Computed values

At the PBEsol+DMFT level, Mn<sub>2</sub>Pd<sub>9</sub>Y (#123) (remark: not the ground state) shows a max. long-lived d moment (PM state) of 4.067 Bohr magnetons and a max. d-shell μ<sub>inst</sub> of 4.152 Bohr magnetons.
At the PET-MAD-S 1.6 (machine-learned potential) level, Ga<sub>B</sub> in AlB<sub>2</sub> (#191) (1/48 substitution) shows an energy of substitution of 3.61 eV.
According to HLE17, a (100)-oriented surface of BGa<sub>2</sub>N<sub>3</sub> (#44) (slab thickness = 5.9 Å) has an ionization energy of 6.63 eV.
At the SOGGA level, GdP<sub>5</sub> (#11) shows a max. atomic spin moment m<sub>s</sub> of 6.801 Bohr magnetons.